bcc Fe by DFT (LDA) → DOS within ~0.2 eV of EF 0.964 states/eV per atom, avg. Fermi velocity vF 4.204 10⁵ m/s, spin polarisation near the Fermi level 40.91 %, largest single-site spin moment (m_max) 2.056 μ_B; vs experiment: ordered moment 2.2 μB (bcc, for Fe, 0 K, neutron diffraction)
CrW2CN2 [Amm2], +0.5% uniaxial strain along [100] by DFT-PBE → DOS within ~0.2 eV of EF 0.507 states/eV per atom, energy relative to the unstrained structure 0.655 meV atom⁻¹, σ_uniaxial (tensile > 0) 4.168 GPa
IrMn6Pd [P-6m2, No. 187], +0.8% [0001] uniaxial strain by DFT-r2SCAN → DOS within ~0.2 eV of EF 0.767 states/eV per atom
HfSe5W [I4mm, No. 107], at 3 GPa by DFT-r2SCAN → DOS within ~0.2 eV of EF 0.511 states/eV per atom
MoSe3TaTe, isolated sheet by DFT (LDA) → DOS within ~0.2 eV of EF 0.570 states/eV per atom
Co2HfSi2 [I4/mmm, No. 139] by RPBE+SOC → DOS within ~0.2 eV of EF 0.526 states/eV per atom
ReMoO6 [P4/mmm], +1% biaxial strain in the (001) plane by DFT-PBE → DOS within ~0.2 eV of EF 0.163 states/eV per atom, energy relative to the unstrained structure 5.213 meV atom⁻¹, direction-averaged in-plane stress σip (positive for tension) 5.910 GPa
C5Nb3Ta2 [Amm2, No. 38] by DFT-r2SCAN → DOS within ~0.2 eV of EF 0.788 states/eV per atom
Al3Co [Pm-3m, No. 221], -3% [111] uniaxial strain by DFT-r2SCAN → DOS within ~0.2 eV of EF 0.325 states/eV per atom, energy relative to the unstrained structure 8.478 meV atom⁻¹, σ_uniaxial (tensile > 0) -7.264 GPa
Al6Cu2Rh [C2/m, No. 12], at 15 GPa by optB88-vdW (remark: doubtful) → DOS within ~0.2 eV of EF 0.252 states/eV per atom
O6RuSnSr2 [I4/m, No. 87] by DFT-PBEsol → DOS within ~0.2 eV of EF 0.491 states/eV per atom, spin polarisation near the Fermi level -99.64 %, largest single-site spin moment (m_max) 1.050 μ_B
Se4TaV [P-6m2, No. 187], -3% biaxial strain in (0001), no Poisson relaxation by DFT-PBE → DOS within ~0.2 eV of EF 0.607 states/eV per atom, spin polarisation near the Fermi level -10.73 %, largest single-site spin moment (m_max) 1.148 μ_B
NbN [Fm-3m] by DFT-PBE → DOS within ~0.2 eV of EF 0.527 states/eV per atom, avg. Fermi velocity vF 7.833 10⁵ m/s
MnCoNi2 [Pmmm], +1.5% uniaxial strain along [010] by DFT-PBEsol → DOS within ~0.2 eV of EF 1.062 states/eV per atom, avg. Fermi velocity vF 2.446 10⁵ m/s, spin polarisation near the Fermi level -7.55 %, largest single-site spin moment (m_max) 2.894 μ_B
Pb3GeSn2 [P3m1], at 2 GPa by DFT-PBE → DOS within ~0.2 eV of EF 0.188 states/eV per atom
rock-salt HfN [Fm-3m] by DFT-r2SCAN → DOS within ~0.2 eV of EF 0.295 states/eV per atom, avg. Fermi velocity vF 11.21 10⁵ m/s, VRH shear modulus G 168.1 GPa, Hill-averaged Young's modulus 423.2 GPa, elastic modulus C11 630.5 GPa, elastic modulus C12 123.2 GPa; vs experiment: shear modulus 174 GPa (rock salt), Young's modulus 420 GPa (ceramic, 298 K, 5% porosity), C11 679 GPa (rock salt), C12 119 GPa (rock salt)
AuCoCu2Sn4 [P3m1, No. 156], at 4.5 GPa by DFT-PBE → DOS within ~0.2 eV of EF 0.406 states/eV per atom
FeNbO6Pb2 [P4/mmm, No. 123] by DFT-PBE → DOS within ~0.2 eV of EF 0.235 states/eV per atom, spin polarisation near the Fermi level -46.87 %, largest single-site spin moment (m_max) 3.631 μ_B; vs experiment: PbFe0.5Nb0.5O3 (alloy, rhombohedral perovskite, R3): ordered moment 0.8 μB (polycrystal, for Fe, 77 K, neutron diffraction)
CdCu2Zr [Fm-3m, No. 225] by DFT-PBE → DOS within ~0.2 eV of EF 0.354 states/eV per atom, avg. Fermi velocity vF 5.366 10⁵ m/s, VRH shear modulus G 50.74 GPa, Hill-averaged Young's modulus 132.7 GPa, elastic modulus C11 154.2 GPa, elastic modulus C12 95.63 GPa
As2S2Sc2Zr [Pmmm, No. 47], (010) plane strained biaxially by -1.5% by DFT-PBEsol → DOS within ~0.2 eV of EF 0.383 states/eV per atom, energy relative to the unstrained structure 7.947 meV atom⁻¹, direction-averaged in-plane stress σip (positive for tension) -4.162 GPa
monoclinic P2W, (100) plane strained biaxially by +2% by DFT-PBEsol → DOS within ~0.2 eV of EF 0.271 states/eV per atom, energy relative to the unstrained structure 13.79 meV atom⁻¹, direction-averaged in-plane stress σip (positive for tension) 7.489 GPa
BiO6Sr2Ti [P4/mmm, No. 123] by DFT-PBE (remark: doubtful) → DOS within ~0.2 eV of EF 0.063 states/eV per atom
FeNi2O3 [P-3m1, No. 164], (10-10) plane strained biaxially by +0.8% by DFT-PBE (remark: not the ground state) → DOS within ~0.2 eV of EF 0.801 states/eV per atom, spin polarisation near the Fermi level -52.08 %, largest single-site spin moment (m_max) 3.629 μ_B
CsCl-type NiSi by DFT-PBE → DOS within ~0.2 eV of EF 0.294 states/eV per atom, avg. Fermi velocity vF 6.963 10⁵ m/s
Hf2NbSc [Pmm2, No. 25], (001) plane strained biaxially by -3% by DFT-PBEsol → DOS within ~0.2 eV of EF 1.058 states/eV per atom, avg. Fermi velocity vF 2.663 10⁵ m/s, energy relative to the unstrained structure 22.89 meV atom⁻¹, direction-averaged in-plane stress σip (positive for tension) -5.943 GPa
Mo6RuNi [Pm-3], -1.5% uniaxial strain along [001] by DFT-PBEsol → DOS within ~0.2 eV of EF 1.268 states/eV per atom, energy relative to the unstrained structure 4.573 meV atom⁻¹, σ_uniaxial (tensile > 0) -6.619 GPa
PtNiGeSi [Pm], +1.5% uniaxial strain along [010] by DFT-PBE → DOS within ~0.2 eV of EF 0.325 states/eV per atom, energy relative to the unstrained structure 0.832 meV atom⁻¹, σ_uniaxial (tensile > 0) 1.333 GPa
AgCuNi2 [F-43m, No. 216] by r2SCAN+rVV10 → DOS within ~0.2 eV of EF 1.020 states/eV per atom, avg. Fermi velocity vF 2.297 10⁵ m/s, spin polarisation near the Fermi level -66.17 %, largest single-site spin moment (m_max) 0.511 μ_B
FePtPdNi [Pmmm] by DFT-PBE (remark: doubtful) → DOS within ~0.2 eV of EF 0.812 states/eV per atom
D019 SnTi3 by DFT-PBEsol → DOS within ~0.2 eV of EF 1.029 states/eV per atom, melting temperature Tm 1788 K; vs experiment: melting point 1663 °C (congruent, optical pyrometry incipient melting)
Hf2SSe2Te [P3m1, No. 156], shear strain of +3.38% between the [11-20] and [0001] directions by DFT-PBE (remark: doubtful) → DOS within ~0.2 eV of EF 0.162 states/eV per atom
PrAu2Al2 [P4/nmm] by DFT-PBEsol (remark: doubtful) → DOS within ~0.2 eV of EF 2.079 states/eV per atom, spin polarisation near the Fermi level 73.90 %